Relaxed structures from a DFT study of an As vacancy near the interface of Al2O3 on As-terminated GaAs(001)

They can include metastable forms and reference structures, such as a clean host or a free molecule. Learned potentials proposed many of the starting structures, and made any amorphous part.

A periodic cell (Al56As55Ga48H4O78, charge -1), relaxed in r2SCAN:
241
Lattice="11.3358 0 0 0 11.3358 0 -0.0883 -0.3394 31.3893" pbc="T T T"
As 9.641 3.467 0.069
As 3.656 3.544 0.266
As 1.164 6.551 0.284
As 7.541 7.289 0.31
As 0.881 0.38 0.383
H 0.095 5.489 0.495
As 10.326 10.002 0.544
As 4.868 10.128 0.732
As 6.574 0.571 0.927
Ga 8.59 5.271 1.412
Ga 11.181 2.502 1.634
Ga 2.722 5.267 1.712
Ga 5.394 2.67 1.755
Ga 0.055 8.054 1.83
Ga 5.914 8.158 1.885
Ga 2.775 10.996 1.888
Ga 8.593 10.922 2.085
As 7.098 3.946 3.022
As 4.266 6.715 3.078
As 9.863 6.659 3.14
As 1.345 3.828 3.173
As 4.15 1.143 3.289
As 9.964 1.135 3.309
As 1.467 9.465 3.267
As 7.169 9.513 3.462
Ga 5.684 5.297 4.523
Ga 8.442 2.545 4.598
Ga 11.3 5.272 4.581
Ga 2.895 8.047 4.641
Ga 2.746 2.515 4.7
Ga 8.577 8.021 4.736
Ga 0.034 10.947 4.655
Ga 5.635 11.014 4.679
As 4.273 3.905 6.023
As 1.43 6.652 6.031
As 1.417 1.019 6.101
As 7.09 1.083 6.052
As 9.894 3.892 6.055
As 7.073 6.647 6.07
As 4.255 9.527 6.06
As 9.978 9.512 6.08
Ga 11.313 2.443 7.471
Ga 5.67 2.48 7.475
Ga 2.856 5.273 7.474
Ga 8.503 5.273 7.511
Ga 0.057 8.094 7.484
Ga 5.69 8.116 7.471
Ga 2.849 10.934 7.509
Ga 8.524 10.954 7.454
As 4.287 1.026 8.897
As 9.933 1.015 8.901
As 1.435 3.836 8.878
As 7.1 3.853 8.921
As 4.276 6.695 8.885
As 9.948 6.696 8.898
As 1.449 9.501 8.923
As 7.121 9.527 8.881
Ga 2.852 2.423 10.318
Ga 8.532 2.434 10.33
Ga 0.031 5.259 10.305
Ga 5.701 5.3 10.322
Ga 2.866 8.075 10.334
Ga 8.532 8.111 10.328
Ga 0.01 10.913 10.329
Ga 5.721 10.948 10.322
As 1.445 0.991 11.731
As 4.28 3.873 11.71
As 9.928 3.888 11.735
As 1.463 6.632 11.744
As 4.315 9.483 11.712
As 7.155 1.01 11.753
As 7.123 6.69 11.761
As 9.939 9.502 11.764
Ga -0.005 2.432 13.104
Ga 5.759 2.513 13.098
Ga 0.001 8.01 13.147
Ga 2.883 10.863 13.117
Ga 2.908 5.251 13.203
Ga 8.553 5.318 13.237
Ga 5.735 8.119 13.202
Ga 8.543 10.918 13.235
As 4.398 1 14.42
As 1.497 9.365 14.498
As 10.007 1.042 14.572
As 1.452 3.8 14.573
As 7.124 3.868 14.638
As 7.148 9.462 14.646
As 4.34 6.656 14.657
As 9.972 6.683 14.683
Ga 2.635 2.004 15.679
Ga 0.149 10.845 15.897
Ga 5.729 10.966 15.974
Ga 8.58 2.397 16.125
Ga 0.006 5.117 16.072
Ga 2.792 7.987 16.123
As 5.578 5.106 16.15
Ga 8.519 8.067 16.27
As 9.603 10.091 17.135
As 3.809 10.024 17.251
As 1.921 0.49 17.388
As 7.062 0.987 17.529
Ga 6.741 6.877 17.532
As 10.125 3.584 17.586
As 1.433 6.464 17.573
H 5.971 2.073 17.663
H 0.37 7.536 17.729
Al 8.912 5.643 18.072
Al 10.021 9.851 19.423
O 9.626 6.155 19.622
Al 4.234 10.287 19.647
Al 6.984 6.322 20.002
O 10.944 8.34 19.974
O 5.285 0.388 20.053
O 8.366 10.157 20.089
Al 7.219 0.174 20.247
O 2.372 7.629 20.244
O 2.516 10.474 20.179
O 2.646 2.035 20.264
O 5.365 3.26 20.427
Al 1.245 9.127 20.399
O 0.017 10.692 20.415
Al 1.409 0.631 20.458
O 8.154 1.723 20.505
O 0.278 4.698 20.54
Al 1.529 6.005 20.495
Al 4.357 1.806 20.585
O 0.183 2.008 20.572
O 7.78 4.737 20.607
O 5.212 6.165 20.552
O 5 9.026 20.552
O 2.782 4.709 20.662
Al 4.123 7.569 20.728
Al 7.117 3.163 20.885
Al 1.443 3.348 20.873
Al 9.791 4.828 20.851
Al 9.649 7.477 20.947
O 7.823 7.639 20.857
Al 9.902 1.715 21.237
Al 4.474 4.679 21.167
Al 7.802 9.227 21.754
O 9.582 3.327 21.988
O 9.812 6.1 22.132
O 9.578 8.979 22.112
O 7.168 10.956 22.072
O 1.062 9.113 22.165
O 1.675 0.658 22.305
O 1.329 6.398 22.338
Al 10.91 10.188 22.346
O 4.332 1.625 22.351
O 10.077 0.468 22.462
O 3.795 7.595 22.482
O 6.914 2.861 22.638
O 1.429 3.487 22.809
O 4.712 4.441 22.865
Al 2.089 7.912 22.932
Al 3.291 0.366 23.041
O 6.671 8.576 23.135
Al 4.915 8.823 23.145
O 3.884 10.159 23.175
Al 8.5 3.09 23.39
Al 5.363 2.541 23.474
Al 1.305 1.877 23.558
Al 1.281 5.129 23.553
Al 7.481 0.237 23.709
Al 9.518 5.968 23.832
O 8.591 1.583 24.221
O 11.17 10.39 24.152
O 8.473 4.549 24.333
O 5.964 0.894 24.367
O 8.731 7.407 24.416
Al 10.006 0.451 24.509
O 2.696 1.2 24.5
O 2.699 5.603 24.533
O 11.256 1.863 24.589
Al 4.544 5.044 24.566
O 11.087 5.397 24.564
O 1.999 8.422 24.632
O 8.627 10.454 24.552
Al 6.682 7.7 24.771
O 4.924 8.278 24.877
O 4.947 3.317 24.968
O 6.248 5.949 24.983
Al 9.082 8.909 25.289
Al 0.75 9.512 25.314
Al 3.471 9.012 25.7
Al 7.481 4.938 25.807
Al 5.585 0.352 26.013
O 4.21 10.6 26.022
Al 2.819 0.553 26.172
O 7.549 8.526 26.232
O 10.698 8.772 26.24
Al 2.672 6.07 26.299
O 1.851 10.369 26.314
Al -0.04 2.022 26.364
O 4.079 5.051 26.45
Al 10.812 5.126 26.362
O 10.272 0.568 26.499
O 9.006 5.637 26.594
Al 4.706 3.413 26.726
O 4.446 1.534 26.842
O 1.676 1.88 26.825
O 6.969 0.063 26.943
O 10.621 3.509 26.947
O 1.079 5.661 26.931
O 3.148 7.705 26.909
O 6.54 3.89 26.954
Al 7.705 8.423 27.957
Al 11.111 8.723 28.047
Al 10.317 0.357 28.264
O 3.756 3.18 28.42
Al 8.847 5.669 28.376
O 7.433 6.755 28.479
Al 1.693 2.376 28.562
O 1.026 7.655 28.647
O 9.405 8.636 28.581
O 0.186 10.376 28.639
Al 6.935 0.164 28.655
Al 4.434 1.421 28.737
Al 6.808 3.6 28.717
Al 2.955 7.732 28.702
O 11.178 1.812 28.751
O 10.533 5.532 28.777
O 8.482 4.034 28.874
Al 1.025 5.771 28.861
O 5.139 -0.207 29.028
O 6.234 1.959 28.983
O 8.798 0.038 29.118
O 2.645 0.913 29.067
Al 10.538 3.585 29.093
O 1.07 3.927 29.135
O 2.892 5.929 29.053
O 7.107 9.542 29.216
O 4.845 7.806 29.258
O 2.942 9.447 29.347
O 5.652 4.888 29.382
Al 1.744 10.757 29.536
Al 3.889 4.525 29.614
Al 6.111 6.591 29.719
Al 4.755 9.557 29.719
Al 8.805 9.741 29.93
H 6.878 0.394 30.864

A periodic cell (Al56As55Ga48H4O78, charge -1), relaxed in r2SCAN:
241
Lattice="11.3358 0 0 0 11.3358 0 -0.0883 -0.3394 31.3893" pbc="T T T"
As 9.576 3.46 0.225
As 3.64 3.569 0.284
As 1.177 6.598 0.316
As 7.525 7.329 0.332
As 0.867 0.417 0.393
H 0.108 5.54 0.532
As 10.313 10.04 0.56
As 4.853 10.168 0.731
As 6.564 0.609 0.924
Ga 8.561 5.34 1.495
Ga 11.193 2.531 1.728
Ga 2.731 5.31 1.733
Ga 5.385 2.709 1.77
Ga 0.054 8.1 1.857
Ga 5.896 8.208 1.904
Ga 2.764 11.04 1.903
Ga 8.581 10.967 2.095
As 7.073 3.991 3.062
As 4.256 6.767 3.102
As 1.353 3.885 3.208
As 9.86 6.72 3.178
As 4.142 1.187 3.304
As 1.456 9.518 3.292
As 9.947 1.161 3.352
As 7.154 9.566 3.474
Ga 8.434 2.595 4.632
Ga 11.296 5.325 4.615
Ga 5.667 5.357 4.558
Ga 2.746 2.562 4.728
Ga 2.885 8.104 4.668
Ga 0.025 10.99 4.695
Ga 5.626 11.066 4.699
Ga 8.56 8.085 4.762
As 4.258 3.966 6.048
As 1.405 1.08 6.126
As 7.076 1.137 6.076
As 9.887 3.948 6.079
As 1.418 6.712 6.058
As 7.054 6.718 6.093
As 4.242 9.59 6.083
As 9.958 9.569 6.11
Ga 5.661 2.548 7.495
Ga 11.31 2.508 7.507
Ga 2.846 5.338 7.506
Ga 8.488 5.34 7.522
Ga 0.035 8.153 7.509
Ga 5.673 8.188 7.506
Ga 2.842 11.006 7.534
Ga 8.509 11.015 7.489
As 4.275 1.111 8.917
As 9.913 1.09 8.926
As 1.43 3.906 8.915
As 7.084 3.932 8.931
As 4.263 6.761 8.915
As 9.921 6.757 8.913
As 1.431 9.571 8.926
As 7.099 9.602 8.921
Ga 8.516 2.531 10.346
Ga 0.011 5.335 10.323
Ga 2.841 8.155 10.345
Ga 0 10.983 10.337
Ga 2.872 2.515 10.366
Ga 5.696 5.367 10.355
Ga 8.49 8.15 10.357
Ga 5.708 11.054 10.355
As 1.438 1.07 11.73
As 1.44 6.707 11.744
As 4.296 9.571 11.699
As 9.91 9.562 11.743
As 7.119 1.163 11.79
As 4.281 3.985 11.781
As 9.906 3.975 11.761
As 7.082 6.75 11.822
Ga 0.007 2.525 13.098
Ga -0.024 8.082 13.129
Ga 2.872 10.939 13.107
Ga 5.761 2.672 13.231
Ga 5.571 8.124 13.23
Ga 8.528 11.018 13.163
Ga 2.937 5.437 13.262
Ga 8.524 5.37 13.303
As 4.367 1.101 14.436
As 10.063 1.034 14.504
As 1.478 9.427 14.465
As 7.071 9.588 14.508
As 1.442 3.909 14.563
As 9.978 6.746 14.692
As 7.296 3.851 14.847
As 4.417 6.641 14.783
Ga 2.582 2.093 15.675
Ga 0.181 10.898 15.847
Ga 5.708 11.038 15.936
Ga 2.771 7.977 15.989
Ga 8.561 8.322 16.01
Ga 8.722 2.264 16.146
Ga 11.285 5.133 16.114
As 6.487 4.804 17.039
As 3.739 10.085 17.133
As 9.649 10.185 17.11
Ga 6.987 7.071 17.31
As 1.923 0.529 17.379
As 1.417 6.487 17.548
As 7.095 0.914 17.56
As 10.297 3.436 17.562
H 6.001 1.984 17.752
H 0.357 7.545 17.765
Al 8.615 4.911 18.502
Al 10.028 9.796 19.373
O 9.558 6.052 19.539
Al 4.229 10.233 19.488
Al 6.365 7.38 19.692
O 10.865 8.274 19.951
O 5.285 0.268 20.072
O 8.162 4.221 20.147
O 5.062 8.747 20.089
O 8.408 10.075 20.093
O 2.556 10.333 20.148
Al 7.253 0.063 20.224
O 2.689 1.953 20.227
O 2.277 7.576 20.207
Al 1.462 0.533 20.436
O 5.42 3.213 20.392
Al 1.516 5.913 20.388
O 5.086 6.228 20.433
Al 1.184 9.057 20.362
O 0.052 10.607 20.368
O 0.3 4.6 20.515
O 8.213 1.541 20.572
Al 4.401 1.753 20.551
O 0.234 1.909 20.605
O 2.808 4.642 20.612
Al 3.946 7.547 20.726
Al 7.179 2.994 20.796
Al 1.49 3.263 20.846
Al 9.846 4.705 20.821
Al 9.515 7.357 20.807
O 7.69 7.7 20.806
Al 4.526 4.672 21.084
Al 9.949 1.617 21.27
Al 7.844 9.186 21.848
O 9.688 3.231 22.046
O 9.686 6.012 22.052
O 9.568 8.831 22.128
O 1.048 9.035 22.141
O 7.164 10.865 22.08
O 1.78 0.565 22.271
O 4.376 1.666 22.324
O 1.347 6.32 22.28
Al 10.886 10.036 22.345
O 10.106 0.323 22.45
O 3.766 7.668 22.46
O 6.969 2.906 22.578
O 1.482 3.418 22.787
O 4.758 4.494 22.812
Al 2.038 7.834 22.935
Al 3.403 0.358 23.021
O 4.12 10.204 23
O 6.662 8.494 23.181
Al 4.921 8.766 23.272
Al 5.411 2.594 23.421
Al 8.547 3.05 23.382
Al 1.358 1.788 23.492
Al 1.303 5.066 23.504
Al 7.464 0.193 23.702
Al 9.506 5.94 23.77
O 8.608 1.515 24.166
O 11.119 10.225 24.158
O 5.975 0.916 24.339
O 8.498 4.51 24.334
Al 10.006 0.349 24.438
O 8.744 7.36 24.434
O 2.737 1.147 24.477
O -0.038 1.689 24.485
Al 4.559 5.046 24.546
O 11.101 5.413 24.471
O 2.693 5.592 24.509
O 8.598 10.388 24.534
O 2.017 8.398 24.618
Al 6.716 7.647 24.822
O 4.971 3.325 24.932
O 6.276 5.911 25.002
O 4.903 8.21 24.951
Al 9.109 8.868 25.301
Al 0.747 9.442 25.341
Al 7.519 4.895 25.815
Al 3.439 8.985 25.769
Al 5.579 0.354 25.978
O 4.221 10.576 25.953
Al 2.824 0.52 26.155
Al -0.045 1.95 26.233
Al 10.819 5.07 26.246
Al 2.65 6.033 26.298
O 7.575 8.484 26.258
O 10.705 8.722 26.284
O 1.886 10.299 26.31
O 4.074 5.036 26.42
O 10.277 0.507 26.471
O 9.04 5.601 26.616
Al 4.721 3.403 26.707
O 10.629 3.445 26.652
O 4.423 1.512 26.806
O 1.632 1.794 26.819
O 6.954 0.049 26.914
O 1.041 5.629 26.924
O 3.105 7.666 26.936
O 6.555 3.864 26.957
Al 7.722 8.38 27.987
Al 11.103 8.714 28.091
Al 10.281 0.362 28.245
O 3.829 3.179 28.393
Al 8.867 5.598 28.393
O 7.458 6.71 28.506
Al 6.908 0.138 28.628
Al 1.555 2.311 28.551
O 9.402 8.629 28.623
O 0.179 10.387 28.642
Al 4.412 1.417 28.714
Al 6.8 3.567 28.729
O 1 7.616 28.67
Al 2.927 7.694 28.734
O 11.075 1.846 28.783
O 8.483 3.971 28.914
O 10.519 5.451 28.912
Al 1 5.721 28.853
O 5.103 -0.231 28.989
O 6.226 1.921 28.971
O 2.867 5.885 29.04
O 8.767 0.024 29.1
O 2.61 0.921 29.068
O 1.055 3.881 29.181
O 7.085 9.522 29.209
O 4.827 7.778 29.277
Al 10.509 3.578 29.399
O 5.662 4.871 29.4
O 2.92 9.425 29.355
Al 3.894 4.498 29.608
Al 1.733 10.75 29.56
Al 6.115 6.572 29.739
Al 4.741 9.541 29.719
Al 8.779 9.745 29.951
H 6.856 0.426 30.856

A periodic cell (Al56As55Ga48H4O78, charge -2, net moment 1 μB), relaxed in r2SCAN:
241
Lattice="11.3358 0 0 0 11.3358 0 -0.0883 -0.3394 31.3893" pbc="T T T"
As 9.602 3.42 0.216
As 3.663 3.565 0.278
As 1.143 6.566 0.302
As 7.507 7.239 0.339
As 1.093 0.515 0.433
H 0.083 5.506 0.547
As 10.249 10.056 0.502
As 4.909 10.148 0.719
As 6.593 0.604 0.921
Ga 8.552 5.278 1.482
Ga 11.271 2.464 1.658
Ga 2.729 5.298 1.716
Ga 5.408 2.688 1.756
Ga 11.315 8.147 1.759
Ga 5.911 8.175 1.889
Ga 2.865 11.07 1.889
Ga 8.589 10.915 2.056
As 7.087 3.95 3.067
As 4.256 6.746 3.091
As 9.873 6.696 3.14
As 1.362 3.858 3.188
As 1.475 9.507 3.212
As 9.964 1.13 3.305
As 4.207 1.175 3.33
As 7.161 9.537 3.467
Ga 5.669 5.326 4.534
Ga 8.461 2.545 4.603
Ga 11.3 5.304 4.576
Ga 2.863 8.091 4.62
Ga 0.044 10.956 4.629
Ga 2.758 2.536 4.705
Ga 8.576 8.049 4.729
Ga 5.655 11.033 4.704
As 4.265 3.935 6.039
As 1.421 6.687 6.032
As 1.408 1.043 6.092
As 7.103 1.105 6.074
As 9.892 3.921 6.052
As 7.065 6.682 6.069
As 9.979 9.54 6.076
As 4.237 9.555 6.057
Ga 5.667 2.508 7.475
Ga 11.308 2.47 7.461
Ga 2.842 5.308 7.475
Ga 8.491 5.302 7.498
Ga 0.042 8.121 7.479
Ga 5.675 8.15 7.462
Ga 2.837 10.965 7.499
Ga 8.529 10.976 7.46
As 4.269 1.06 8.892
As 9.928 1.05 8.903
As 1.417 3.869 8.879
As 7.087 3.892 8.919
As 4.261 6.733 8.882
As 9.927 6.727 8.892
As 1.431 9.537 8.917
As 7.105 9.559 8.88
Ga 2.837 2.458 10.312
Ga 8.518 2.473 10.319
Ga 0.004 5.291 10.296
Ga 5.684 5.339 10.313
Ga 2.845 8.113 10.321
Ga 8.507 8.137 10.32
Ga -0.005 10.946 10.326
Ga 5.7 10.986 10.312
As 1.426 1.027 11.729
As 7.127 1.061 11.739
As 4.259 3.919 11.701
As 9.902 3.927 11.735
As 1.436 6.672 11.725
As 4.287 9.525 11.702
As 7.096 6.726 11.764
As 9.913 9.532 11.751
Ga -0.02 2.475 13.095
Ga 5.741 2.571 13.09
Ga -0.03 8.037 13.131
Ga 2.859 10.901 13.114
Ga 2.87 5.293 13.184
Ga 8.523 5.354 13.242
Ga 5.7 8.163 13.188
Ga 8.514 10.961 13.199
As 4.364 1.067 14.405
As 9.973 1.074 14.537
As 1.452 9.404 14.486
As 1.412 3.863 14.567
As 4.288 6.71 14.637
As 7.109 9.527 14.613
As 7.095 3.906 14.657
As 9.946 6.723 14.672
Ga 2.596 2.071 15.663
Ga 0.099 10.891 15.874
Ga 5.704 11.038 15.938
Ga 8.582 2.413 16.13
As 5.503 5.137 16.132
Ga 11.249 5.137 16.083
Ga 2.723 8.009 16.108
Ga 8.478 8.113 16.193
As 9.564 10.122 17.113
As 3.747 10.101 17.166
As 1.879 0.539 17.367
Ga 6.995 6.64 17.406
As 7.043 1.009 17.542
As 10.169 3.533 17.55
As 1.397 6.452 17.565
H 5.943 2.088 17.692
H 0.342 7.514 17.794
Al 8.635 5.195 18.564
Al 10.022 9.864 19.388
Al 4.237 10.274 19.526
O 9.721 6.11 19.647
Al 6.363 7.396 19.633
O 10.87 8.358 19.971
O 5.295 0.325 20.087
O 5.064 8.801 20.131
O 8.404 10.16 20.111
O 2.7 1.991 20.243
O 8.196 4.318 20.172
O 2.267 7.606 20.228
O 2.555 10.378 20.166
Al 7.246 0.134 20.279
O 5.44 3.274 20.405
Al 1.18 9.107 20.381
O 0.053 10.673 20.386
Al 1.465 0.578 20.468
Al 1.522 5.943 20.463
O 5.082 6.277 20.464
O 8.216 1.612 20.588
Al 4.415 1.813 20.57
O 0.243 1.956 20.636
O 0.327 4.618 20.572
O 2.821 4.678 20.661
Al 3.948 7.594 20.743
Al 7.21 3.087 20.813
O 7.708 7.754 20.756
Al 1.51 3.293 20.898
Al 9.875 4.758 20.882
Al 9.544 7.418 20.861
Al 4.542 4.727 21.116
Al 9.956 1.665 21.297
Al 7.826 9.223 21.832
O 9.696 3.273 22.084
O 9.693 6.064 22.119
O 9.554 8.883 22.142
O 7.161 10.911 22.103
O 1.039 9.08 22.16
O 1.788 0.618 22.299
O 4.379 1.728 22.339
O 1.344 6.36 22.327
Al 10.877 10.083 22.372
O 10.102 0.369 22.475
O 3.75 7.718 22.477
O 6.979 2.965 22.596
O 1.49 3.454 22.838
O 4.773 4.542 22.841
Al 3.417 0.412 23.044
Al 2.031 7.885 22.963
O 4.142 10.262 22.977
O 6.658 8.52 23.169
Al 4.919 8.813 23.272
Al 5.417 2.655 23.436
Al 8.551 3.09 23.416
Al 1.357 1.823 23.541
Al 1.305 5.104 23.557
Al 7.464 0.232 23.729
Al 9.511 5.978 23.83
O 8.605 1.553 24.195
O 11.115 10.263 24.183
O 5.971 0.962 24.344
O 8.499 4.547 24.369
Al 10.002 0.385 24.482
O 2.744 1.18 24.504
O -0.045 1.722 24.527
O 11.106 5.449 24.523
O 2.699 5.634 24.549
O 8.741 7.407 24.458
Al 4.562 5.092 24.579
O 2.013 8.455 24.639
O 8.595 10.425 24.556
Al 6.715 7.687 24.822
O 4.957 3.365 24.949
O 6.277 5.953 25.02
O 4.902 8.258 24.951
Al 9.101 8.909 25.337
Al 0.739 9.489 25.379
Al 7.518 4.938 25.844
Al 3.436 9.021 25.788
Al 5.57 0.394 25.981
O 4.216 10.613 25.957
Al 2.82 0.563 26.19
Al -0.066 1.979 26.285
Al 10.82 5.105 26.303
Al 2.655 6.058 26.348
O 7.552 8.523 26.263
O 10.699 8.762 26.315
O 1.881 10.346 26.339
O 4.09 5.077 26.449
O 10.268 0.521 26.497
O 9.037 5.65 26.639
Al 4.72 3.436 26.726
O 10.595 3.476 26.682
O 4.426 1.55 26.812
O 1.628 1.856 26.815
O 6.952 0.089 26.904
O 6.559 3.886 26.959
O 1.048 5.651 26.963
O 3.104 7.702 26.953
Al 7.692 8.385 27.987
Al 11.084 8.741 28.14
Al 10.271 0.359 28.281
O 3.808 3.205 28.397
Al 8.861 5.632 28.419
O 7.433 6.718 28.506
Al 6.903 0.173 28.619
Al 1.568 2.338 28.558
O 9.365 8.645 28.622
Al 4.412 1.446 28.721
Al 6.805 3.59 28.731
O 0.998 7.647 28.7
O 0.185 10.407 28.683
O 11.075 1.858 28.767
Al 2.933 7.726 28.756
O 8.484 3.997 28.919
O 10.517 5.473 28.915
Al 0.999 5.751 28.916
O 5.108 -0.194 28.99
O 2.626 0.932 29.004
O 6.226 1.951 28.967
O 2.869 5.91 29.048
O 8.733 0.011 29.1
O 1.048 3.896 29.194
O 7.011 9.515 29.19
O 4.825 7.779 29.277
Al 10.504 3.59 29.395
O 5.652 4.873 29.378
O 2.951 9.452 29.364
Al 3.891 4.516 29.619
Al 1.766 10.783 29.586
Al 4.802 9.551 29.701
Al 6.096 6.565 29.751
Al 8.697 9.726 29.989
H 6.896 0.44 30.858

A periodic cell (Al56As55Ga48H4O78, charge -3), relaxed in r2SCAN:
241
Lattice="11.3358 0 0 0 11.3358 0 -0.0883 -0.3394 31.3893" pbc="T T T"
As 9.597 3.446 0.213
As 3.654 3.575 0.271
As 1.162 6.585 0.307
As 7.518 7.296 0.33
As 0.943 0.431 0.416
H 0.095 5.526 0.528
As 10.27 10.03 0.528
As 4.879 10.161 0.716
As 6.583 0.611 0.916
Ga 8.554 5.308 1.484
Ga 11.237 2.491 1.684
Ga 2.725 5.3 1.726
Ga 5.388 2.694 1.764
Ga 0.016 8.113 1.819
Ga 5.894 8.191 1.889
Ga 2.801 11.052 1.886
Ga 8.58 10.936 2.075
As 7.072 3.967 3.061
As 4.251 6.75 3.098
As 1.353 3.867 3.2
As 9.858 6.7 3.163
As 9.952 1.142 3.325
As 4.163 1.175 3.314
As 1.461 9.507 3.256
As 7.149 9.546 3.469
Ga 8.436 2.561 4.621
Ga 5.657 5.329 4.554
Ga 11.288 5.305 4.606
Ga 2.744 2.542 4.724
Ga 2.866 8.087 4.653
Ga 0.024 10.966 4.67
Ga 5.63 11.042 4.708
Ga 8.557 8.06 4.754
As 1.395 1.054 6.115
As 7.077 1.114 6.08
As 4.25 3.941 6.055
As 9.874 3.925 6.071
As 1.41 6.691 6.052
As 7.049 6.686 6.085
As 9.959 9.546 6.101
As 4.23 9.561 6.077
Ga 5.648 2.511 7.506
Ga 11.294 2.479 7.5
Ga 2.826 5.312 7.51
Ga 8.473 5.306 7.53
Ga 0.029 8.127 7.513
Ga 5.66 8.149 7.498
Ga 2.824 10.974 7.532
Ga 8.507 10.987 7.489
As 4.254 1.065 8.922
As 9.907 1.059 8.929
As 1.403 3.875 8.911
As 7.067 3.896 8.943
As 4.242 6.739 8.914
As 9.912 6.729 8.916
As 1.417 9.547 8.939
As 7.088 9.563 8.904
Ga -0.017 5.294 10.343
Ga 2.824 2.463 10.363
Ga 8.499 2.481 10.364
Ga 5.651 5.326 10.357
Ga 2.831 8.133 10.368
Ga 8.492 8.14 10.356
Ga -0.011 10.962 10.366
Ga 5.681 10.98 10.357
As 1.418 6.685 11.749
As 1.415 1.037 11.773
As 7.106 1.06 11.768
As 4.236 3.916 11.755
As 9.894 3.916 11.776
As 7.073 6.722 11.782
As 9.901 9.541 11.773
As 4.255 9.553 11.755
Ga 0.011 2.505 13.176
Ga 5.681 2.505 13.162
Ga 2.79 5.268 13.245
Ga 11.297 8.055 13.17
Ga 5.671 8.161 13.209
Ga 2.865 10.97 13.219
Ga 8.506 10.97 13.235
Ga 8.503 5.346 13.262
As 1.442 9.422 14.528
As 9.982 1.066 14.57
As 4.247 1.167 14.561
As 4.257 6.699 14.65
As 7.077 9.533 14.619
As 1.464 3.794 14.658
As 7.078 3.881 14.665
As 9.924 6.721 14.68
Ga 5.651 11.055 15.918
Ga 11.264 5.108 16.034
Ga 0.128 10.915 15.958
Ga 8.58 2.399 16.143
As 5.461 5.1 16.127
Ga 2.717 8.009 16.145
Ga 8.432 8.094 16.175
Ga 3.059 2.591 16.308
As 9.555 10.072 17.101
As 3.72 10.093 17.194
Ga 6.954 6.628 17.394
As 1.86 0.532 17.458
As 7.045 0.968 17.544
As 10.155 3.548 17.547
As 1.351 6.444 17.574
H 5.95 2.051 17.727
H 0.305 7.519 17.778
Al 8.621 5.205 18.541
Al 10.044 9.84 19.362
Al 4.261 10.251 19.523
O 9.719 6.115 19.622
Al 6.387 7.387 19.628
O 10.901 8.342 19.97
O 5.307 0.313 20.07
O 8.434 10.155 20.109
Al 7.265 0.135 20.209
O 2.723 2.012 20.215
O 8.195 4.327 20.164
O 2.299 7.608 20.21
O 5.103 8.796 20.159
O 2.602 10.351 20.207
Al 1.481 0.578 20.301
O 5.453 3.267 20.382
Al 1.527 5.945 20.361
Al 1.217 9.104 20.37
O 0.061 10.654 20.382
Al 4.429 1.805 20.526
O 0.334 4.617 20.537
O 5.105 6.266 20.462
O 8.231 1.611 20.558
O 0.251 1.957 20.573
O 2.828 4.684 20.618
Al 3.973 7.583 20.731
Al 7.218 3.081 20.783
Al 1.52 3.291 20.843
Al 9.885 4.755 20.84
Al 9.564 7.415 20.846
O 7.731 7.751 20.751
Al 4.544 4.713 21.079
Al 9.974 1.666 21.245
Al 7.853 9.238 21.796
O 9.713 3.268 22.053
O 9.709 6.054 22.093
O 9.576 8.887 22.135
O 1.062 9.074 22.149
O 7.168 10.915 22.073
O 1.778 0.619 22.223
O 4.394 1.699 22.305
O 1.353 6.356 22.283
Al 10.908 10.099 22.311
O 10.113 0.381 22.445
O 3.772 7.705 22.468
O 6.985 2.953 22.571
O 1.496 3.449 22.792
O 4.769 4.517 22.81
Al 2.046 7.867 22.928
Al 3.39 0.395 22.971
O 4.122 10.248 23.047
O 6.679 8.528 23.157
Al 4.938 8.807 23.25
Al 5.419 2.634 23.403
Al 8.56 3.083 23.374
Al 1.353 1.811 23.466
Al 1.313 5.096 23.496
Al 7.472 0.233 23.692
Al 9.522 5.966 23.796
O 11.13 10.272 24.142
O 8.614 1.554 24.17
O 5.988 0.958 24.334
O 8.513 4.534 24.344
Al 10.013 0.388 24.413
O 8.751 7.389 24.441
O 2.733 1.166 24.453
O -0.033 1.726 24.484
Al 4.566 5.075 24.537
O 11.118 5.434 24.49
O 2.704 5.616 24.509
O 8.607 10.431 24.53
O 2.021 8.422 24.617
Al 6.729 7.68 24.796
O 4.976 3.355 24.925
O 4.921 8.245 24.935
O 6.287 5.943 24.994
Al 9.115 8.909 25.287
Al 0.753 9.479 25.323
Al 3.451 9.014 25.748
Al 7.527 4.926 25.811
Al 5.583 0.386 25.962
O 4.228 10.603 25.964
Al 2.828 0.548 26.132
Al -0.041 1.973 26.23
O 7.575 8.523 26.239
Al 10.835 5.09 26.259
Al 2.659 6.061 26.293
O 10.712 8.761 26.273
O 1.887 10.334 26.296
O 4.087 5.068 26.419
O 10.284 0.534 26.479
O 9.052 5.627 26.616
Al 4.728 3.432 26.697
O 10.639 3.467 26.675
O 4.43 1.546 26.792
O 1.64 1.827 26.807
O 6.957 0.086 26.902
O 6.564 3.891 26.947
O 1.056 5.653 26.932
O 3.116 7.696 26.926
Al 7.72 8.397 27.962
Al 11.105 8.746 28.085
Al 10.287 0.378 28.252
O 3.832 3.207 28.383
Al 8.875 5.624 28.393
Al 1.565 2.332 28.542
O 7.459 6.73 28.492
Al 6.913 0.167 28.614
O 9.396 8.652 28.6
O 0.191 10.411 28.649
Al 4.417 1.444 28.699
Al 6.807 3.593 28.717
O 1.005 7.646 28.666
Al 2.937 7.724 28.723
O 11.087 1.86 28.789
O 8.487 3.998 28.909
O 10.527 5.472 28.91
Al 1.009 5.75 28.867
O 5.113 -0.197 28.986
O 2.625 0.944 29.041
O 6.233 1.95 28.959
O 2.876 5.914 29.041
O 8.76 0.029 29.092
O 1.065 3.901 29.174
O 7.058 9.53 29.178
O 4.835 7.794 29.259
O 2.94 9.452 29.345
Al 10.521 3.594 29.392
O 5.665 4.89 29.38
Al 3.899 4.521 29.603
Al 1.754 10.78 29.567
Al 6.116 6.588 29.73
Al 4.773 9.559 29.699
Al 8.745 9.742 29.952
H 6.891 0.453 30.854
